We ran r2SCAN+rVV10//rev-vdW-DF2 on NH$_{3}$* + O* → NH$_{2}$* + OH* on RuAl(110) (Al/Ru termination) (remark: the same calculation in rev-vdW-DF2 missed its lab check; the barrier may be too low, as DFT didn't follow the whole path; the slab's lower magnetic state isn't used) and found that its barrier height from the separately adsorbed reactants is 1.22 eV. We ran r2SCAN meta-GGA on an O atom (bonded to 3 In and 1 Zn at 2.13 to 2.27 Å) in amorphous InGaZnO_x (In/Ga/Zn molar ratio 10/1/1) (defect-free, quenched sample 6) (remark: such values missed their lab check; a learned potential made the glass) and found that its NQCC C_Q for ¹⁷O is 2.79 MHz and its η$_{Q}$ is 0.84. We ran DD-RSH-CAM on an Au$_\text{B}$ center in cubic boron phosphide (remark: a charge may not be stable) and found that its most positive thermodynamically stable charge state is 2 e. When the (Mg$_\text{Si}$–F$_\text{O}$) defect complex in quartz (silica) in P3$_{2}$21, trigonal (net spin 0 μB at charge +1 and 1 μB at charge 0) is calculated with HSE06 hybrid DFT (remark: it has rearranged away from the named sites; one vibration describes it poorly; from an extrapolated curve; such values missed their lab check), the S$_{HR}$ in charge state +1, from the geometry of charge state 0 is 41. We ran DFT-LDA on Al+Mo co-substituted HfO$_{2}$ with the tetragonal P42/nmc structure (cation-site fractions: 12.5% Al, 6.25% Mo) (stress-free, one quasi-random Hf26Al4Mo2O64 cell) (remark: not checked against measurements; the tetragonal cell is distorted, and is tetragonal only on average) and found that its short lattice constant of the pseudocubic cell is 4.964 Å, its intermediate pseudo-cubic cell parameter is 4.984 Å and its maximum pseudocubic lattice parameter is 5.128 Å. We ran r2SCAN molecular dynamics on the recoil ejection of O from the surface of initially bare Al(110), then modified (added O: 26.7 per nm²) (kick along the outward normal to the O atom, which has 2 O-Al bonds to the surface and is outermost, 0.90 nm² cell at 0 K) (remark: this method missed its lab check on differences between elements' cohesive energies; from the kinematics of one elastic head-on hit from behind, so not a sputtering threshold) and found that its He ion energy required to give the threshold recoil in a head-on elastic collision is 16.1 eV, its Ne ion energy required to give the threshold recoil in a head-on elastic collision is 10.4 eV, its Ar ion energy required to give the threshold recoil in a head-on elastic collision is 12.6 eV, its Kr ion energy required to give the threshold recoil in a head-on elastic collision is 19.1 eV, its Xe ion energy required to give the threshold recoil in a head-on elastic collision is 26.6 eV and its minimum electron kinetic energy needed to reach the recoil threshold is 70.2 keV. When Hf on Zn's site in MgZnSe2 in P-4m2 (an ordered alloy, with the pure elements as reservoirs) is calculated with HSE06 hybrid DFT (remark: a hybrid suits this metal reservoir poorly; not checked against measurements), the defect formation enthalpy with the Fermi energy at midgap is 0.01 eV, the thermodynamically stable charge state at E$_{F}$ = E$_{VBM}$ + E$_{g}$/2 is 2 e, the defect formation energy ΔH$_{D}$,q (q = +2, E$_{F}$ = E$_{V}$) is -2.93 eV, the defect formation energy ΔH$_{D}$,q (q = +1, E$_{F}$ = E$_{V}$) is -0.95 eV and the defect formation energy ΔH$_{D}$,q (q = 0, E$_{F}$ = E$_{V}$) is 1.80 eV. When Co migration by the vacancy mechanism in NiSi2 in Fm-3m (on Ni's site, paired with a vacancy of Ni) is calculated with r2SCAN meta-GGA (remark: not checked against measurements), the vacancy–solute binding energy, positive for attraction is 0.00 eV. When the gas-phase dissociative electron attachment e⁻ + Ge(NH2)(dmamp) → Ge(dmamp) + NH2⁻ (dmamp: 1-dimethylamino-2-methyl-2-propoxo) is calculated with PBE0-D3(BJ)//ωB97X-D3(BJ) (remark: not checked against measurements), the E$_{th}$ (thermochemical, 0 K) is 2.83 eV. We ran RPBE on a single additional P atom in CoSi$_{2}$ (cobalt disilicide) in Fm$\bar{3}$m, cubic (having taken the site of one Co, which it pushed off) (remark: not checked against measurements; a host atom left its site as it relaxed; probably only metastable against splitting into two defects) and found that its formation energy relative to the most stable P site in the extreme Co-rich limit, where a native defect has zero formation energy is 1.18 eV, its formation energy relative to the most stable P site in the extreme Si-rich limit, where a native defect has zero formation energy is 1.11 eV and its ΔE$_{f}$ relative to the most stable P site (midpoint chemical potentials) is 0.95 eV. When Ga on Al's site next to O on N's site in wurtzite AlN in P63mc (charge 0, spin 1/2, about Cs symmetry) is calculated with HSE06 hybrid DFT (remark: this charge is never the stable one), the total aluminum spin population is 0.15 electrons, the total gallium spin population is 0.39 electrons, the total nitrogen spin population is 0.30 electrons and the total oxygen spin population is 0.15 electrons. When a single Pd adatom on Rh(111) (unreacted with the surface) is calculated with RPBE (remark: the same calculation in r2SCAN+rVV10 missed its lab check), the E$_{bind}$ vs. free atom (> 0 if bound) is 2.69 eV.